Calculated properties

Crystal	Symmetry	Theory	Theoretical bandgap energy [eV]
Zr2O	Pnnm	HSE06	0.00